Crystal  Case  Method  Remark  Result
bare, unpassivated amorphous Al2O3  surface Al atom (bonded to 5 O; 2.4 Å below the adsorbate-free surface's top heavy atom) beside intact adsorbed PH3, adsorbed at a surface density of 0.90 × 10¹⁴ per cm²  r²SCAN on r²SCAN+rVV10 geometries  one small patch, and a learned potential made the glass  ground-state Bader charge of Al 2.50 e; Bader charge on core-ionised Al, counting the hole's positive charge 2.96 e
monoclinic HfO2(-111) fluorinated to 18.3 F atoms/nm²  Al atom (bonded to 2 C and Cl, and to F of the surface) of intact adsorbed AlMe2Cl, adsorbed at a surface density of 0.76 × 10¹⁴ per cm²  r²SCAN on r²SCAN+rVV10 geometries  the surface is metastable, as it has a lower form; a bond of the surface opens  ground-state Bader charge of Al 2.32 e; Bader charge on core-ionised Al, counting the hole's positive charge 2.44 e; gain in QTAIM electron population of the adsorbate due to the core hole (exaggerates the charge transfer) 0.15